Simulation summary

compound; space group; case; theory; remark; result
Mg2P2O7; #12; on the lattice of Mg2As2O7; LDA; -; m_e* 0.44 m_0
PtPd2NiGe4; #6; -1.5% biaxial strain in the (001) plane; PBE; -; "average DOS within approximately ±0.2 eV of the Fermi level 0.339 states/eV per atom; strain energy per atom 4.244 meV/atom; average in-plane stress (σ_xx + σ_yy)/2 (tensile > 0) -2.817 GPa"
Mo3Ti; #223; -; PBE; -; average volume per atom 16 A^3/atom
TiNbMo4; #10; at 3 GPa; r2SCAN; -; "lattice constant a 2.788 Å; unit-cell parameter b 4.435 Å; unit-cell parameter c 7.675 Å; D_calc 9.178 g/cm3; average nearest-neighbor distance ⟨d_NN⟩ 2.696 Å; shortest Ti nearest-neighbour distance 2.711 Å"
Fe2CoAu; #123; -; PBE; -; "lattice constant a 3.082 Å; D_calc 11.44 g/cm3; shortest Au nearest-neighbour distance 2.711 Å; distance from Au to its farthest first-shell neighbor 3.082 Å"
HfN; #194; +0.8% uniaxial strain along [0001]; PET-MAD-S 1.6 (machine-learned potential); without LO-TO splitting; highest phonon wavenumber at q = 0 (without LO–TO splitting) 616 cm^-1
ordered Hf0.5Zr0.5SSe; #6; +2.4% uniaxial strain along [010]; LDA; -; lowest optical phonon frequency at Γ (imaginary shown as negative) 67.16 cm^-1
Hf2CoPtSi4; Pm; +1.5% biaxial strain in the (001) plane; LDA; -; "distance from Hf to its farthest first-shell neighbor 3.141 Å; ε_zz (z normal to the (001) plane) -1.296 %"
rock-salt InSb; Fm-3m; -; LDA; -; single-crystal elastic constant C44 8.15 GPa
half-Heusler YPtBi; -; -; BLYP; -; compression modulus 79 GPa
ordered Sn0.875Si0.125; #156; -; GFN1-xTB (tight binding); -; average volume per atom 33 A^3/atom
ordered Sn0.25Si0.25Ge0.5; #115; +1.2% uniaxial strain along [001]; PBE; -; average volume per atom 26 A^3/atom